Simulation summary

Formula  Space group  System  Method  Average nearest-neighbor outward relaxation at the defect site [Å]  Largest displacement magnitude among host-lattice atoms [Å]
monoclinic Ga5AlAs3Sb3  Cm  neutral Vac(Ga) (site 4 of 5), 36 atoms/cell  r²SCAN  -0.171  0.328